DFT results

Bi substituting for Sn (next to 2 S and 4 Se) in a sheet of Sn2GeSSe5 (1 in 6) was studied in r2SCAN+rVV10 (remark: doubtful), where its work function equals 6.19 eV.
B1 NaF was studied in HSE06@PBE, where its calculated widest gap near the Fermi level equals 8.254 eV and its calculated gap between filled and empty levels equals 8.254 eV. In the lab, NaF (Fm-3m) shows a band gap of 11.5 eV.
the fcc Al (001) surface (4.0 Å film) was studied in LDA, where its density of states within about 0.2 eV of the Fermi level equals 0.528 states/eV per atom.
The (100) surface of AuCu intermetallic in No. 59 (8.4 Å film) was studied in LDA, where its work function equals 5.14 eV.